DFT results

formula & space group & method & highest phonon frequency at q = 0 for the cell used in the calculation [1/cm] \\
\hline
Cd$_3$ZnTe$_4$ & P$\bar{4}$3m, cubic & GGA-PBEsol & 172.2 \\